Simulation summary

We ran r²SCAN+U on TiTcO4 (space group P21212) and found that its shear modulus μ is 101 GPa and its modulus of elasticity is 266 GPa.
We ran the learned potential PET-OMATPES, at its own relaxed structure and not DFT's on NiTh5BN3 (space group Amm2) and found that its MLIP-relaxed volume is 18.44 Å^3/atom, its MLIP formation energy (MLIP-relaxed structures) is -1.117 eV/atom and its energy relative to competing phases from a machine-learning potential at its own optimized geometries is 93 meV/atom.